At the ωB97M-V//ωB97X-D3(BJ) level, the gas-phase dissociation ZnEt2(py)⁺ → ZnEt(py)⁺ + C2H5 (py: pyridine) (remark: not checked against measurements) shows a dissociation energy at 0 K of 0.52 eV.
At the ωB97M-V//ωB97X-D3(BJ) level, bond cleavage in gaseous BaF2⁻ yielding BaF⁻ and a neutral F atom (remark: not checked against measurements) shows a dissociation energy at 0 K of 5.76 eV.
According to ωB97M-V//ωB97X-D3(BJ), the gas-phase dissociation NbEtCl4⁻ → NbEtCl3⁻ + Cl (remark: not checked against measurements) has a dissociation energy at 0 K of 3.85 eV.
At the ωB97M-V//ωB97X-D3(BJ) level, Ti-atom loss from Ti(OH)⁻ to give OH⁻ in the gas phase (remark: not checked against measurements; a ground state's spin is unsure) shows a dissociation energy at 0 K of 3.46 eV.
At the ωB97M-V//ωB97X-D3(BJ) level, the ZrCl3⁺ + Br dissociation pathway of isolated ZrCl3Br⁺ (remark: not checked against measurements) shows a dissociation energy at 0 K of 1.20 eV.
At the ωB97M-V//ωB97X-D3(BJ) level, the gas-phase dissociation MoClBr2⁺ → MoClBr⁺ + Br (remark: not checked against measurements) shows a dissociation energy at 0 K of 2.91 eV.
According to ωB97M-V//ωB97X-D3(BJ), the gas-phase dissociation AsH2(OMe)⁺ → AsH2 + OCH3⁺ (rearranged) (remark: not checked against measurements) has a dissociation energy at 0 K of 0.78 eV.
According to ωB97M-V//ωB97X-D3(BJ), the gas-phase dissociation ZnCl(OtBu)⁺ → ZnCl⁺ + OtBu (remark: not checked against measurements) has a dissociation energy at 0 K of 3.26 eV.
At the ωB97M-V//ωB97X-D3(BJ) level, bond cleavage in gaseous WF3Cl3⁻ yielding WF3Cl2⁻ and a neutral Cl atom (remark: not checked against measurements) shows a dissociation energy at 0 K of 3.53 eV.
At the ωB97M-V//ωB97X-D3(BJ) level, the gas-phase dissociation RhMeF2⁻ → RhMeF⁻ + F (remark: not checked against measurements) shows a dissociation energy at 0 K of 4.70 eV.
According to ωB97M-V//ωB97X-D3(BJ), the gas-phase dissociation SiF2(OtBu)⁻ → SiF2 + OtBu⁻ (remark: not checked against measurements) has a dissociation energy at 0 K of 3.07 eV.
According to ωB97M-V//ωB97X-D3(BJ), the gas-phase dissociation tmeda⁺ → (CH3)2NCHCH2N(CH3)2⁺ + H (parent molecule: tetramethylethylenediamine) (remark: not checked against measurements) has a dissociation energy at 0 K of 1.69 eV.
According to ωB97M-V//ωB97X-D3(BJ), the gas-phase dissociation SiBr2I⁺ → SiBrI⁺ + Br (remark: not checked against measurements) has a dissociation energy at 0 K of 3.64 eV.
According to ωB97M-V//ωB97X-D3(BJ), O⁺ elimination from NbOCl2⁺ in vacuum to yield NbCl2 (remark: not checked against measurements) has a dissociation energy at 0 K of 12.27 eV.
At the ωB97M-V//ωB97X-D3(BJ) level, the gas-phase dissociation EtCp⁻ → C5H4 (SMILES [C]1C=CC=C1) + C2H5⁻ (parent molecule: ethylcyclopentadienyl radical) (remark: not checked against measurements) shows a dissociation energy at 0 K of 6.36 eV.
At the ωB97M-V//ωB97X-D3(BJ) level, the gas-phase dissociation BH(AsH3)⁺ (rearranged) → BH⁺ + AsH3 (remark: not checked against measurements) shows a dissociation energy at 0 K of 3.82 eV.
At the ωB97M-V//ωB97X-D3(BJ) level, removal of a neutral NO fragment from Co(CO)(NO)(N2)⁺ in vacuum to leave Co(CO)(N2)⁺ (remark: not checked against measurements; spin-contaminated) shows a dissociation energy at 0 K of 0.92 eV.
According to ωB97M-V//ωB97X-D3(BJ), loss of O⁻ from gaseous OAc⁻ to give CH3CO (parent molecule: the neutral radical of the acetato ligand) (remark: not checked against measurements) has a dissociation energy at 0 K of 6.13 eV.
At the ωB97M-V//ωB97X-D3(BJ) level, the gas-phase dissociation Ir(Me-amd)(C2H4)2⁻ → Ir(Me-amd)(C2H4)⁻ + C2H4 (Me-amd: N,N'-dimethylacetamidinato) (remark: not checked against measurements) shows a dissociation energy at 0 K of 1.08 eV.
At the ωB97M-V//ωB97X-D3(BJ) level, the Mg(NH2)⁺ + H dissociation pathway of isolated MgH(NH2)⁺ (remark: not checked against measurements) shows a dissociation energy at 0 K of 1.51 eV.
According to ωB97M-V//ωB97X-D3(BJ), bond cleavage in gaseous IO2⁻ yielding IO⁻ and a neutral O atom (remark: not checked against measurements) has a dissociation energy at 0 K of 2.52 eV.
According to ωB97M-V//ωB97X-D3(BJ), the gas-phase dissociation Al(vinyl)⁺ → Al + C2H3⁺ (remark: not checked against measurements) has a dissociation energy at 0 K of 4.14 eV.
According to ωB97M-V//ωB97X-D3(BJ), the gas-phase dissociation SeH(NEtMe)⁺ → SeH + NEtMe⁺ (rearranged) (remark: not checked against measurements; the ion is at best metastable) has a dissociation energy at 0 K of -0.45 eV.
At the ωB97M-V//ωB97X-D3(BJ) level, the gas-phase dissociation Ir(Me-amd)(C2H4)2⁻ → Ir(C2H4)2⁻ + Me-amd (Me-amd: N,N'-dimethylacetamidinato) (remark: not checked against measurements) shows a dissociation energy at 0 K of 2.74 eV.